compound; space group; system; functional; remark; result
rock salt magnesium monoxide; -; nitrogen–vacancy defect pair (NO–VMg), charge -2, spin 1/2, about C4v symmetry, nucleus: Mg with 5 O at 2.07 to 2.11 Å and 1 N at 2.10 Å, 2.1 Å from the atom with the most spin; r2SCAN on HSE06 geometries; -; "²⁵Mg NQCC 0.77 MHz; Voronoi spin population of the atom 0.055 electrons"
monoclinic zirconium(IV) oxide; P21/c; magnesium at the zirconium position (MgZr), charge -1, spin 1/2, about C1 symmetry, nucleus: Mg with 6 O at 2.02 to 2.23 Å, part of the defect, 2.18 Å from the atom with the most spin; DD-PBE0 on HSE06 geometries; this charge is never the stable one; "²⁵Mg NQCC 4.94 MHz; Voronoi spin population of the atom -0.004 electrons"
α-quartz SiO2; P3221; Mg on Si's site next to N on O's site, charge -1, spin 1, about C1 symmetry, nucleus: Mg with 3 O at 1.84 to 1.86 Å and 1 N at 2.12 Å, part of the defect, 2.12 Å from the atom with the most spin; HSE06; -; "²⁵Mg NQCC 22.0 MHz; asymmetry parameter η 0.28; Voronoi spin population of the atom 0.003 electrons; s-orbital spin population in the atom's PAW sphere -0.001 electrons; PAW-sphere p spin population of the atom -0.001 electrons; d-orbital spin population in the atom's PAW sphere 0.001 electrons"
wurtzite GaN; P63mc; Mg on Ga's site next to a vacancy of Ga, charge -1, spin 3/2, about C1 symmetry, nucleus: Mg with 4 N at 2.01 to 2.06 Å, part of the defect, 2.01 Å from the atom with the most spin; HSE06; -; "²⁵Mg NQCC 4.65 MHz; asymmetry parameter η 0.26; Voronoi spin population of the atom 0.003 electrons; s-orbital spin population in the atom's PAW sphere -0.002 electrons; PAW-sphere p spin population of the atom -0.001 electrons; d-orbital spin population in the atom's PAW sphere 0.001 electrons"
indium gallium zinc oxide (InGaZnO4); P2/m; magnesium–zinc defect pair (MgZn–ZnGa), Ga and Zn ordered in rows, charge 0, spin 1/2, about C1 symmetry, nucleus: Mg with 5 O at 1.96 to 2.10 Å, part of the defect, 2.04 Å from the atom with the most spin; DD-PBE0 on HSE06 geometries; -; "²⁵Mg NQCC 8.88 MHz; Voronoi spin population of the atom -0.006 electrons"
beta-trisilicon tetranitride; -; magnesium–hydrogen defect pair (Mg(Si)–H(i)), charge 0, spin 1/2, about Cs symmetry, nucleus: Mg with 4 N at 1.92 to 2.07 Å and 1 H at 2.12 Å, part of the defect, 1.94 Å from the atom with the most spin; HSE06; -; "²⁵Mg NQCC 16.4 MHz; asymmetry parameter η 0.42; Voronoi spin population of the atom -0.001 electrons; s-orbital spin population in the atom's PAW sphere -0.002 electrons; PAW-sphere p spin population of the atom -0.002 electrons; d-orbital spin population in the atom's PAW sphere 0.001 electrons"
4H-SiC; P63mc; Mg on Si's site, 4H polytype, charge +1, spin 3/2, on the quasi-cubic site of Si, about C3v symmetry, nucleus: Mg with 4 C at 2.11 to 2.16 Å, part of the defect, 2.11 Å from the atom with the most spin; r2SCAN on HSE06 geometries; -; "²⁵Mg NQCC 2.73 MHz; Voronoi spin population of the atom 0.139 electrons"
c-diindium trioxide; -; magnesium–vacancy defect pair (MgIn–VO), charge +2, spin 1/2, on the In site with 6 O at a mean 2.19 Å, about C1 symmetry, nucleus: Mg with 5 O at 1.99 to 2.10 Å, part of the defect, 2.03 Å from the atom with the most spin; PBEsol on HSE06 geometries; -; "²⁵Mg NQCC 11.7 MHz; Voronoi spin population of the atom -0.006 electrons"